| Crystal | System | Method | Remark | Result |
|---|---|---|---|---|
| VCoSi deposited on Ge(110) | - | r2SCAN with HSE06 band edges | this method failed its lab check | n-type Schottky barrier height 0.55 eV; p-type Schottky barrier height 0.10 eV |
| trigonal Sb2Te(0001)/hexagonal GaS(0001) interface | - | r2SCAN+rVV10 with HSE06 band edges | this method failed a lab check: a barrier's change between two metals on one substrate | n-type Schottky barrier height 0.24 eV; p-type Schottky barrier height 2.04 eV |
| cubic LuPd(100)/polar orthorhombic ZrO2(100) | - | r2SCAN+rVV10 | - | shortest interatomic distance across the interface 2.09 angstrom; interface dipole Δ -0.07 eV |
| P_(Ge,Si) at the NiSi0.5Ge0.5(10-1)/Si0.5Ge0.5(111) interface | 1.88×10¹⁴ cm⁻² | HSE06 | an idealized interface; the same calculation in r2SCAN failed its lab check | energy for Ge-site substitution in the Si0.5Ge0.5 interior with respect to the main interfacial site 1.48 eV; energy difference (Si site in the 3rd atomic plane of Si0.5Ge0.5 minus main interface site) 1.25 eV; impurity energy on the Ge sublattice in the first atomic plane of NiSi0.5Ge0.5, referenced to the principal interfacial site 0.00 eV; energy for Ge-site substitution in the NiSi0.5Ge0.5 interior with respect to the main interfacial site 0.73 eV |
| Cmcm ZrSi2(001) on Ia-3 Y2O3(110) | - | r2SCAN+rVV10 | - | shortest interatomic distance across the interface 1.78 angstrom; interface dipole Δ 2.58 eV |
| tetragonal LaOF(101)/cubic Ir(111) | - | r2SCAN+rVV10 | this method missed its lab check | total (electronic + ionic) dielectric constant of the film's bulk phase along the interface normal 13.5; bulk high-frequency dielectric constant of the film material along the film normal 3.42 |
| monolayer GeS on Co(10-10) | - | r2SCAN+rVV10 with HSE06 band edges | the sheet didn't stay whole; this method failed a lab check: a barrier's change between two contacts, against spectra | n-type Schottky barrier height 0.795 eV; p-type Schottky barrier height 1.605 eV |
| cubic Tl2PtCl6(111)/cubic HgF2(111) | - | r2SCAN+rVV10 | - | work of separation 0.47 J m⁻²; shortest interatomic distance across the interface 2.48 angstrom; interface dipole Δ -0.69 eV |
| IrSi deposited on Si(001), with interfacial P | - | r2SCAN | - | interface energy E_int 1.10 J m⁻² |
| MoSi2N4/PtTe2 heterobilayer | - | r2SCAN+rVV10 with HSE06 band edges | - | CBO (MoSi2N4 relative to PtTe2) 0.246 eV |
| ScAs on ZnO(0001) | - | r2SCAN with HSE06 band edges | this method failed its lab check | n-type Schottky barrier height -1.09 eV; p-type Schottky barrier height 3.58 eV |
| tetragonal Y2BiO2(103)/orthorhombic CuSbS2(001) | - | r2SCAN+rVV10 | this method failed a lab check: work of separation | work of separation 0.72 J m⁻² |